Task: estimate the r2SCAN meta-GGA result for monoclinic Li2LaBiSe4 in P2/m.
Answer: unit cell dimension a 7.006 angstrom, unit cell dimension b 4.215 angstrom, c-axis length 7.276 angstrom, mass per unit volume 5.581 g cm⁻³, average nearest-neighbor distance ⟨dNN⟩ 2.893 angstrom and interaxial angle β in the conventional cell 110.2 deg